TPSS run on monoclinic Zr2TaNbN4 [Cm], 1 + 1 superlattice finished: theoretical VBM–CBM gap = 0.00 eV